Calculated properties

Compound  Space group  Case  Method  Result
MnV2S6  C2/m  -  rVV10  unit-cell parameter a 14.99 Å; lattice parameter b 3.227 Å; lattice constant c 7.035 Å; theoretical density 3.621 g/cm^3; avg. NN distance rNN 2.310 Å; angle between the a and c axes of the conventional cell 109.8 deg
Mg2ZnCdSe4  I-4  -  r²SCAN  hole effective mass mh* harmonically averaged over directions 0.429 m_e
orthorhombic In2 Rh1 Y1  Cmcm  -0.8% (100) biaxial strain  HSE  atomic volume 21.5 Å³ per atom
tetragonal Hg1 Mg1 N2 Sr1  I4mm  -  HSE12s  atomic volume 17.3 Å³ per atom
cubic Al1 Pt1 Ta1  F4̄3m  -2.4% [110] uniaxial strain  PBEsol on HSE06 bands + SOC  μh (300 K, directional average) 692.6 cm²/Vs; hole mobility along the stress direction at 300 K 701.0 cm²/Vs; average μh normal to the stress axis at 300 K 688.4 cm²/Vs
rhombohedral Al1 As1 Ga4 Sb4  R3m  -  PET-OMAD-S (machine-learned potential)  Voigt–Reuss–Hill shear modulus 27.49 GPa; VRH Young's modulus 69.91 GPa; C11 92.21 GPa; C12 32.41 GPa; C13 27.03 GPa; C33 102.0 GPa
cubic Al1 Mn1 Ni1 W1  F4̄3m  [001], [110] shear strain component = +1.5%  r²SCAN  DOS within ~0.2 eV of EF 1.062 states/eV per atom; mean magnitude of the group velocity on the Fermi surface 2.665 10⁵ m/s; strain-induced change in total energy 1.157 meV atom⁻¹; shear stress τ 1.961 GPa
Ti₂InN MAX phase  -  -  PBEsol+DMFT  maximum long-time d-shell magnetic moment in the paramagnetic phase 0.115 μB; highest instantaneous on-site magnetic moment of the d electrons 1.562 μB; quasiparticle mass enhancement 1/Z 1.204